Calculated properties

Calculations on In2GaAlN4 in Ama2 with LAK (remark: doubtful: it includes the strain energy of another functional's geometry) yield an energy relative to the I-4 order of 30.34 meV/atom.